Calculated properties

Task: estimate the LDA (VWN) result for rhombohedral SnTe$_2$ (space group R-3m, rhombohedral) (at 2 GPa).
Answer: calculated band gap E$_g$ 0.00 eV